Computed values

Crystal & Case & Functional & Remark & Result \\
\hline
gaseous SnMeI3 & name: triiodo(methyl)tin & ωB97M-V//ωB97X-D3(BJ) & - & iodine 5p content of the orbital containing the added electron in the relaxed negative ion 51 %; tin 5s content of the orbital containing the added electron in the relaxed negative ion 27 %; tin 5p content of the orbital containing the added electron in the relaxed negative ion 14 %; √⟨r²⟩ of the excess-electron orbital at the anion's equilibrium structure 2.8 Å \\
gaseous RhI4 & name: rhodium tetraiodide & ωB97M-V//ωB97X-D3(BJ) & a ground state's spin is unsure & iodine 5p content of the orbital containing the added electron in the relaxed negative ion 50 %; rhodium 4d content of the orbital containing the added electron in the relaxed negative ion 49 %; √⟨r²⟩ of the excess-electron orbital at the anion's equilibrium structure 2.2 Å \\
gaseous SiI(NMe2)2 & name: bis(dimethylamido)iodosilicon & ωB97M-V//ωB97X-D3(BJ) & - & iodine 5p content of the orbital containing the added electron in the relaxed negative ion 32 %; silicon 3p content of the orbital containing the added electron in the relaxed negative ion 28 %; silicon 3s content of the orbital containing the added electron in the relaxed negative ion 19 %; nitrogen 2p content of the orbital containing the added electron in the relaxed negative ion 13 %; √⟨r²⟩ of the excess-electron orbital at the anion's equilibrium structure 2.3 Å \\